Computed values

crystal, space group, system, method, remark, result
Ca2Ga3Zn, "Cm, monoclinic", -, DFT (PBEsol), -, resistivity at 300 K 28 μΩ cm
ordered In0.5Al0.5P0.25Sb0.5As0.25, "C2, monoclinic", at the lattice parameters of Ga2Al2PSb2As, DFT (r2SCAN), without LO-TO splitting, top optical phonon 454 cm⁻¹
BaSr2ZrAl2O9, "P-3m1, trigonal", "(0001)-plane biaxial strain: +1%, cell clamped out of plane", PET-OMat-S (machine-learned potential), -, lowest optical phonon at the zone centre (negative if imaginary) 92.28 cm⁻¹
Co3Rh, "Pm-3m, cubic", -, hybrid DFT (HSE06), without LO-TO splitting, top optical phonon 275 cm⁻¹
ordered BeZnTe1.5S0.5, "Pm, monoclinic", -, SG4, -, energy of formation -0.4 eV per atom
Mg5ZnO6, P31m, -, r2SCAN+D4, doubtful: it includes the strain energy of another functional's geometry, energy of mixing from ZnO and MgO in the P63mc structure -2.297 meV/atom
Nb3Al5, "Cmmm, orthorhombic", -, GAM, -, calculated band gap 0.0 eV
YAuCu, "I4mm, tetragonal", -, DFT (PBEsol), -, lowest optical phonon at the zone centre (negative if imaginary) 97.53 cm⁻¹; resistivity from phonons at 300 K (in the basal plane) 14.71 μΩ cm; resistivity from phonons at 300 K (along c) 14.86 μΩ cm; electron-phonon coupling constant λ 0.272; electrons' mean free path at 300 K 10.51 nm
ZrAl2Ge, "I4/mmm, tetragonal", -, DFT (PBEsol), -, density of states within about 0.2 eV of the Fermi level 0.415 states/eV per atom; mean Fermi velocity 5.037 10⁵ m/s; shear modulus (Hill average) 73.62 GPa; Young's modulus (Hill average) 181.5 GPa; elastic constant C11 206.2 GPa; elastic constant C12 110.4 GPa
Ca6HfSe8, Fm-3m, -, optB88-vdW, -, volume 27 Å³ per atom
WRh5Al4, "P4/mmm, tetragonal", -, DFT (r2SCAN), -, density of states within about 0.2 eV of the Fermi level 0.263 states/eV per atom
ordered Hg0.25Cd0.75S0.25Se0.75, "Cm, monoclinic", -, DFT (PBEsol), -, shear modulus (Hill average) 15.59 GPa; Young's modulus (Hill average) 42.67 GPa; highest zone-centre vibration of the computed cell 262.1 cm⁻¹; Poisson's ratio (Hill average) 0.368; longitudinal speed of sound in a polycrystal 3.495 km/s; transverse speed of sound in a polycrystal 1.597 km/s
caesium hexafluorocobaltate(IV), "Fm-3m, cubic", -, LDA+U, -, largest spin moment on one atom 3.463 μB
ZrTe, P63mc, -, DFT (LDA), -, energy relative to the P-6m2 structure 634.6 meV/atom
nitrate of potash, "R32, rhombohedral", -, DFT (r2SCAN), -, calculated band gap 3.6 eV
Zr4RhIn, "P4/mmm, tetragonal", -, DFT (r2SCAN), -, lowest optical phonon at the zone centre (negative if imaginary) 72.26 cm⁻¹
Sr2CdPSb, Cmc21, on the lattice of Sr2CdAsSb, hybrid DFT (HSE06), without LO-TO splitting, top optical phonon 224 cm⁻¹
ScCuSnS3, "Cmc2_1, orthorhombic", -, DFT (r2SCAN), -, mean electron mass 0.75 electron masses
AlGa5N3P3, Cm, -, HSE06+D3(BJ), -, energy of formation -0.3 eV per atom
LaNiRuSn2, "I-4m2, tetragonal", -, HSE12s, -, calculated band gap 0.0 eV
Li3SbTe4, "I-42m, tetragonal", -, DFT (PBEsol), -, volume 31 Å³ per atom
Zn3AsI3, Pm, -, hybrid DFT (HSE06), -, calculated band gap 2.5 eV
SrAgSi, P63/mmc, on the lattice of SrCuSi, DFT (PBEsol), without LO-TO splitting, top optical phonon 387 cm⁻¹
SrTiSb, "I4/mmm, tetragonal", "biaxial ε∥ = -0.5%, (110) plane", MACE-MPA-0 (machine-learned potential), -, "energy relative to the unstrained cell 0.388 meV/atom; mean in-plane stress, positive in tension -0.459 GPa"